DFT results

Formula & Symmetry & Case & Functional & Remark & Result \\
\hline
adsorbed CH on the (10$\bar{1}$1) surface of ruthenium & - & 0.93 nm² surface supercell & optB88-vdW//rev-vdW-DF2 & - & E$_{form}$ per adsorbate (mean, 1.1 nm⁻², reference states CH$_4$(g), H$_2$(g)) 0.05 eV; E$_{form}$ per adsorbate (mean, 4.3 nm⁻², reference states CH$_4$(g), H$_2$(g)) 0.17 eV; E$_{form}$ per adsorbate (mean, 7.6 nm⁻², reference states CH$_4$(g), H$_2$(g)) 0.40 eV; E$_{form}$ per adsorbate (mean, 9.7 nm⁻², reference states CH$_4$(g), H$_2$(g)) 0.49 eV; E$_{form}$ per adsorbate (mean, 11.9 nm⁻², reference states CH$_4$(g), H$_2$(g)) 0.63 eV; E$_{form}$ per adsorbate (mean, 15.1 nm⁻², reference states CH$_4$(g), H$_2$(g)) 0.87 eV \\
benzotriazole adsorbed on bare β-Mo2N(001) & - & molecular adsorption, coverage 0.69 nm⁻² & r²SCAN+rVV10 & the surface is metastable, as it has a lower form & surface distortion energy 0.81 eV; E$_{def}$(adsorbate) 2.03 eV; interaction energy of the deformed adsorbate and surface -6.04 eV; change in nonlocal dispersion energy on adsorption -0.87 eV \\
NH$_2$/NH-terminated β-Si$_3$N$_4$(0001) with 6.0 NH$_2$ nm⁻² and 6.0 NH nm⁻² & - & F atom (bonded to N of the surface) of reacted ClF3 (split into ClF2 (with no bond to the surface) and F (on N)), adsorbed at an areal density of 0.67/nm² & r²SCAN+rVV10 & other products may be lower & d(F–N_surf) 1.43 Å; z − z(top heavy atom of the adsorbate-free surface) 1.1 Å \\
slab model of the orthorhombic Pca21 ZrO$_2$ (001) surface (free-standing, 6 cation layers) & - & polar axis ∥ c, biaxial strain ε = -3%, 1 × (OH⁻ on the +P face, H⁺ on the −P face) added per 25 Å² surface cell & r²SCAN+rVV10 & not checked against measurements & mean bond length of oxygen with 2 cation neighbours on the negatively polarised face 2.00 Å; ⟨q$_{Bader}$⟩ of O bound to 2 cations at the P− face -1.24 e; mean bond length of oxygen with 3 cation neighbours on the negatively polarised face 2.15 Å; ⟨q$_{Bader}$⟩ of O bound to 3 cations at the P− face -1.35 e; mean bond length ⟨d⟩ between OH and its 2 cation neighbours on the face with negative bound charge 2.18 Å; mean atoms-in-molecules (AIM) charge of OH shared by 2 cations on the negatively poled face -0.69 e \\
hydroxylated rutile SnO2(110), with 4.7 terminal OH and 4.7 bridging OH per nm² & - & band of the bend of OH bonded to Sn (6 modes per cell), 1.3 nm² supercell & r²SCAN+rVV10 & such values missed their lab check in r2SCAN+rVV10 & lowest harmonic frequency in the band 922 cm⁻¹; highest harmonic normal-mode frequency within the band 938 cm⁻¹ \\
solid Ga(C5H11N)Cl3 (C5H11N has SMILES C1CCNCC1) & - & molecular crystal, space group P-1, 2 formula units per primitive cell & PBE0-D4//rev-vdW-DF2 & the same calculation in rev-vdW-DF2 missed its lab check on differences between like compounds; melting and decomposition are ignored; this method overstates metal-organics' vapor pressures, on average over tenfold & log10 VP (Pa, 25 °C) -3.8; log10 VP (Pa, 125 °C) 0.9; log10 VP (Pa, 175 °C) 2.5; log10 VP (Pa, 225 °C) 3.7; sublimation temperature at 1 Torr vapor pressure 435 K \\
SiHMe3 adsorbed on α-cristobalite SiO2(101) with 4.9 Si-CH3 per nm² & - & molecular adsorption, coverage 0.61 nm⁻² & r²SCAN+rVV10 & - & surface distortion energy 0.02 eV; E$_{def}$(adsorbate) 0.00 eV; interaction energy of the deformed adsorbate and surface -0.31 eV; change in nonlocal dispersion energy on adsorption -0.24 eV \\
surface reaction W(CH$_3$)$_2$* + H* ⟶ W(CH$_3$)* + CH$_4$* on the W(110) slab & - & - & optB88-vdW//rev-vdW-DF2 & this method puts whole depositions too far uphill & ΔE of reaction with adsorbates at infinite separation 0.98 eV \\
GaN (wurtzite), Dy content 4.17% of cation sites & - & fully relaxed Ga$_{46}$Dy$_2$N$_{48}$ supercell, one special quasi-random structure & r2SCAN & not checked against measurements & piezoelectrically stiffened longitudinal sound velocity along the c axis 7.71 km s⁻¹ \\
molybdenum silicide (MoSi$_2$) & I4/mmm & freestanding (001) thin film (t = 1.95 nm), atomic layers: 15, termination: Si on Mo (both surfaces), as-cut outer layer spacing: 1.29 Å & PBEsol on rescaled r²SCAN geometries & this method missed its lab check on elements' work functions & work function Φ 4.50 eV \\
reaction 11 Al3Ti(s) + Ti(CH3CH(CH3)O)4(g) → 4/3 Al2O3(s) + 12 TiC(s) + 91/3 Al(s) + 14 H2(g) & - & - & RPBE//rev-vdW-DF2 & this method missed its lab check, putting depositions too far uphill & ZPE-uncorrected reaction energy (electronic energies only) -2.37 eV; Gibbs free energy change at 200 °C for gaseous reactants and products each at 1 bar -12.86 eV; Gibbs free energy change at 300 °C for gaseous reactants and products each at 1 bar -14.35 eV; Gibbs free energy change at 400 °C for gaseous reactants and products each at 1 bar -15.86 eV \\
fluorinated α-Al2O3(0001), with 15.3 bridging F per nm² & - & recoil ejection of F from the surface, 9.357 eV primary knock-on atom F in the topmost position, 2 F–Al bonds to the slab, directed along the normal toward vacuum, 1.37 nm² cell, 0 K, one simulation & r²SCAN molecular dynamics & - & F rise (t = 63.84 fs) 3.56 Å \\
Pt & Fm-3m & Re on Pt's site & PBEsol & this method missed its lab check & isotropic elastic dipole (positive for lattice expansion) -1.6 eV \\
Hf & P6$_3$/mmc & Be substituting for Hf at the I2 intrinsic stacking fault on (0001) & RPBE on r²SCAN geometries & not checked against measurements & ΔE$_{seg}$ (site adjacent to the fault plane, nearest position, negative = segregation favored) -0.101 eV; ΔE$_{seg}$ (most favorable site near the fault, negative = segregation favored) -0.116 eV \\
gaseous AlH2(NEtMe) & - & name: (ethylmethylamido)dihydridoaluminium & ωB97X-D3(BJ) & - & distance from central Al to ligand H 1.585 Å; distance between the aluminum and nitrogen atoms 1.770 Å; hydrogen–aluminum–hydrogen angle 124 °; θ(H–Al–N) 118 ° \\
amorphous Ga-Zn oxide (Ga:Zn = 2:1) & - & O atom (bonded to 3 Ga; 2.40 Å from the defect) at an O vacancy (charge 0; the missing O was bonded to 3 Ga; nearest metals Ga at 1.4 Å, Ga at 1.6 Å, Ga at 2.3 Å, Ga at 3.4 Å and Zn at 3.4 Å) & r2SCAN & such values missed their lab check; a learned potential made the glass & ¹⁷O quadrupolar coupling constant C_Q 5.61 MHz; EFG tensor asymmetry 0.45 \\